{"compound": "interstitial O in a stack of orthorhombic Hf0.5Zr0.5O2 between TiN(111) electrodes", "system": "1.4 Å from the electrode's outer plane at interface 1, 6.3×10¹³ per cm²", "method": "HSE06", "remark": "one site in one model; run without spin; not checked against measurements", "E_f(E_F,electrode) relative to molecular O2 [eV]": -5.46}
{"compound": "interstitial F in a stack of monoclinic HfO2(001) sandwiched between Ti3AlC(001) electrodes", "system": "interface 1, 2.0 Å from the electrode's surface plane, 7.5×10¹³ /cm²", "method": "HSE06", "remark": "one site in one model; includes a false magnetism of the electrode; far spins add noise; not checked against measurements", "E_f(E_F,electrode) relative to molecular F2 [eV]": -4.97}
{"compound": "Al on Zr's site in a stack of orthorhombic Hf0.5Zr0.5O2 between W(001) electrodes with 6.0 more O per nm²", "system": "host: orthorhombic Hf0.5Zr0.5O2, site coordination: 7 O, separation from the outer electrode plane at interface 1: 3.1 Å, density: 7.5×10¹³ cm⁻²", "method": "LAK", "remark": "one site in one model; far spins add noise; not checked against measurements", "ΔE_f at the electrode E_F, fcc Al and hcp Zr as chemical-potential references [eV]": 1.49}
{"compound": "an O vacancy in a stack of amorphous HfO2 between Ru(0001) electrodes", "system": "3.3 Å from the electrode's outer plane at interface 1, in the amorphous HfO2, at a site bonded to 3 Hf, 10.5×10¹³ per cm²", "method": "r²SCAN", "remark": "one site in one model; not checked against measurements", "E_f(E_F,electrode) relative to molecular O2 [eV]": 5.57, "O scavenging energy, site to electrode interstitial (negative if favorable) [eV]": 6.49, "energy to move O from this site to the nearer interface (negative if favorable) [eV]": 1.92}
{"compound": "H at O's lattice site in an m-HfO2(010) stack between TiN(001) electrodes", "system": "interface 1, m-HfO2 side, 9.9 Å from the electrode's surface plane, site bonded to 3 Hf, 9.4×10¹³ /cm²", "method": "LAK", "remark": "one site in one model; not checked against measurements", "E_f(E_F,electrode) relative to molecular H2 and molecular O2 [eV]": 5.89}
{"compound": "N on O's site in a stack of monoclinic HfO2(010) between Mo(110) electrodes", "system": "1.4 Å from the electrode's outer plane at interface 1, at a site bonded to 2 Hf + 2 Mo, 9.4×10¹³ per cm²", "method": "HSE06", "remark": "one site in one model; not checked against measurements", "E_f(E_F,electrode) relative to molecular N2 and molecular O2 [eV]": 2.01}
{"compound": "TiN(001)/m-ZrO2(010)/TiN(001) stack with 5.5 excess O nm⁻² and an interstitial O", "system": "interface 1, 2.5 Å from the electrode's surface plane, 9.2×10¹³ /cm²", "method": "HSE06", "remark": "one site in one model; not checked against measurements", "E_f(E_F,electrode) relative to molecular O2 [eV]": -1.94}
{"compound": "O interstitial in a TiN(001)/amorphous Al2O3/TiN(001) stack with 5.2 additional O per nm²", "system": "interface 1, 1.7 Å from the electrode's surface plane, 8.6×10¹³ /cm²", "method": "HSE06", "remark": "one site in one model; the defect moves or rebonds away from this site; includes another atom's leaving its site; includes a wider rearrangement of the stack; not checked against measurements", "E_f(E_F,electrode) relative to molecular O2 [eV]": -2.01}
{"compound": "F on O's site in a stack of monoclinic HfO2(010) between Pt(111) electrodes", "system": "9.7 Å from the electrode's outer plane at interface 1, in the monoclinic HfO2, at a site bonded to 3 Hf, 9.4×10¹³ per cm²", "method": "LAK", "remark": "one site in one model; run without spin; not checked against measurements", "E_f(E_F,electrode) relative to molecular F2 and molecular O2 [eV]": -0.56}
{"compound": "W vacancy in a stack of amorphous HfO2 between W(110) electrodes with 6.2 more O per nm²", "system": "interface 1, electrode-side interfacial plane, coordination 2 O + 6 W, 8.8×10^13 cm^-2", "method": "LAK", "remark": "one site in one model; includes a wider rearrangement of the stack; not checked against measurements", "formation energy at the electrode's Fermi level (against bcc W) [eV]": 0.41}
{"compound": "interstitial O in a stack of amorphous Al2O3 between Ru(0001) electrodes", "system": "1.4 Å from the electrode's outer plane at interface 2, 10.5×10¹³ per cm²", "method": "PBEsol", "remark": "one site in one model; not checked against measurements", "E_f(E_F,electrode) relative to molecular O2 [eV]": -2.99}
{"compound": "La on Hf's site in a stack of amorphous HfO2 and amorphous SiO2 between TiN(001) electrodes with 1.7 more O per nm²", "system": "distance 2.9 Å to the electrode's outermost atomic plane, interface 1 with amorphous HfO2, bonds to 1 N + 6 O, 8.6×10¹³ cm⁻²", "method": "HSE06", "remark": "one site in one model; includes a wider rearrangement of the stack; a hybrid's energy for a metal is a doubtful reference; not checked against measurements", "formation energy for an electron chemical potential equal to the electrode Fermi level, using double-hcp La and hcp Hf as elemental references [eV]": 0.78}
{"compound": "interstitial O in a stack of monoclinic HfO2(001) between TaN(001) electrodes", "system": "1.9 Å from the electrode's outer plane at interface 1, 7.5×10¹³ per cm²", "method": "r²SCAN", "remark": "one site in one model; the defect moves or rebonds away from this site; not checked against measurements", "E_f(E_F,electrode) relative to molecular O2 [eV]": -6.36}
{"compound": "La on Hf's site in a stack of monoclinic HfO2(001) between TaC(001) electrodes", "system": "8.4 Å from the electrode's outer plane at interface 1, in the monoclinic HfO2, at a site bonded to 7 O, 7.5×10¹³ per cm²", "method": "r²SCAN", "remark": "one site in one model; not checked against measurements", "formation energy for an electron chemical potential equal to the electrode Fermi level, using double-hcp La and hcp Hf as elemental references [eV]": 0.18}
{"compound": "interstitial H in a stack of amorphous ZrO2 between Pt(111) electrodes", "system": "7.8 Å from the electrode's outer plane at interface 2, in the amorphous ZrO2, 9.9×10¹³ per cm²", "method": "LAK", "remark": "one site in one model; includes a wider rearrangement of the stack; run without spin; only one void was searched; not checked against measurements", "E_f(E_F,electrode) relative to molecular H2 [eV]": -1.25}
{"compound": "Ru on Si's site in a stack of amorphous SiO2 between Ru(0001) electrodes with 1.1 more O per nm²", "system": "2.1 Å from the electrode's outer plane at interface 1, at a site bonded to 4 O, 10.5×10¹³ per cm²", "method": "PBEsol", "remark": "one site in one model; includes another atom's leaving its site; not checked against measurements", "formation energy at the electrode's Fermi level (against hcp Ru and Si) [eV]": 4.52}
{"compound": "interstitial O in a stack of amorphous SiO2 between Mo(110) electrodes with 1.8 more O per nm²", "system": "1.2 Å from the electrode's outer plane at interface 1, 8.9×10¹³ per cm²", "method": "PBEsol", "remark": "one site in one model; not checked against measurements", "E_f(E_F,electrode) relative to molecular O2 [eV]": -4.09}
{"compound": "Ti on Al's site in a stack of amorphous Al2O3 between Mo(110) electrodes", "system": "2.6 Å from the electrode's outer plane at interface 1, at a site bonded to 4 O, 8.9×10¹³ per cm²", "method": "r²SCAN", "remark": "one site in one model; not checked against measurements", "formation energy at the electrode's Fermi level (against hcp Ti and fcc Al) [eV]": 0.45}
{"compound": "an O vacancy in a stack of amorphous SiO2 between TiN(001) electrodes with 1.7 more O per nm²", "system": "10.1 Å from the electrode's outer plane at interface 1, in the amorphous SiO2, at a site bonded to 2 Si, 8.6×10¹³ per cm²", "method": "r²SCAN", "remark": "one site in one model; not checked against measurements", "E_f(E_F,electrode) relative to molecular O2 [eV]": 6.15, "energy to scavenge this O into the electrode by exchange with an inner N, which moves towards or into the interface (ΔE < 0 favourable) [eV]": 4.26, "ΔE(O at this site + existing V_N in electrode → O on the N site), negative if downhill [eV]": 1.45, "energy to move O from this site to the nearer interface (negative if favorable) [eV]": 2.19}